Computed values

* NaCl-type lanthanum nitride: HSE06 calculated smallest direct gap 0.816 eV
* CH5NO2 in Pc, No. 7: HSE06+D3(BJ) calculated smallest direct gap 6.981 eV